Calculated properties

At the LDA level, the neutral tellurium vacancy (site 7 of 8) in ordered VW₀.₅Mo₀.₅Te₄ in P3m1, no. 156 (48-atom host supercell, chemical potentials taken from the elemental phases) (remark: doubtful: it includes the strain energy of another functional's geometry) shows an E_form of 1.22 eV. At the r2SCAN+D4+SOC level, a neutral selenium-on-sulfur antisite (site 4 of 5) in Cd₂S₅SeZn₄ in Cm, no. 8 (36-atom host supercell, chemical potentials taken from the elemental phases) (remark: doubtful: it includes the strain energy of another functional's geometry) shows an E_form of 0.24 eV.